Calculated properties

When Ga1 N2 S1 Ti4 [P-6m2] is calculated with r2SCAN, the Ga 4s orbital occupancy per atom is 1.2, the occupied Ga 4s band centre relative to E_F is -6.34 eV, the Ga 4p orbital occupancy per atom is 2.3, the occupied Ga 4p band centre relative to E_F is -2.83 eV, the Ti 3d orbital occupancy per atom is 2.7 and the occupied Ti 3d band centre relative to E_F is -2.97 eV.